Co2Fe3Pt (Cmmm, #65) by GGA-PBEsol → E_form -0.02 eV atom⁻¹
AlInTe3 (Cmc2_1, #36) by r²SCAN (remark: doubtful: it includes the strain energy of another functional's geometry) → E_form -0.47 eV atom⁻¹
MgSc2Zr (Pmmm, #47) by HSE (remark: doubtful: it includes the strain energy of another functional's geometry) → E_form 0.06 eV atom⁻¹
P2Pd2Y (P4/mmm, #123) by HSE → E_form -1.06 eV atom⁻¹
BaPdO3 (Pm-3m) by r²SCAN → E_form -1.53 eV atom⁻¹
F6GeLiNa (P312, #149) by r²SCAN → E_form -2.95 eV atom⁻¹
CaCo2GeP (I4mm, #107) by WC (remark: doubtful: it includes the strain energy of another functional's geometry) → E_form -0.74 eV atom⁻¹
GeMgS2Se2Zn (C2, #5) by PBEsol+D3(BJ) → E_form -0.72 eV atom⁻¹
Li3PSe4 (I-42m) by r²SCAN → E_form -0.89 eV atom⁻¹
Cu2FeIn4 (I4/mmm, #139) by DFT-LDA (remark: not the ground state; doubtful: it includes the strain energy of another functional's geometry) → E_form 0.16 eV atom⁻¹
NbOClBr2 (C2) by r2SCAN+D3(BJ) → E_form -1.80 eV atom⁻¹
L10 NiPd by mBEEF (remark: doubtful) → E_form 0.06 eV atom⁻¹